{"compound": "MoO2Br2 adsorbed on CH3-precovered Mo(110) with 7.1 CH3 per nm²", "system": "surface cell area 1.12 nm²", "method": "rev-vdW-DF2", "shortest Mo(adsorbate)–Mo(surface) bond length [Å]": 2.40, "shortest adsorbate-to-substrate Br–Mo bond distance [Å]": 2.71, "shortest adsorbate-to-substrate O–Mo bond distance [Å]": 2.04, "maximum Mo-Br bond length within the adsorbate [Å]": 2.55, "maximum Mo-O bond length within the adsorbate [Å]": 2.48}
{"compound": "surface-bound Mo(NH3)I on (001)-oriented, Mo/N-terminated beta-phase Mo2N", "method": "rev-vdW-DF2", "shortest Mo(adsorbate)–Mo(surface) bond length [Å]": 2.46, "shortest adsorbate-to-substrate I–Mo bond distance [Å]": 2.84, "Mo–I bond distance in the adsorbate [Å]": 2.90, "Mo–N bond distance in the adsorbate [Å]": 2.25, "N–H bond distance in the adsorbate [Å]": 1.02}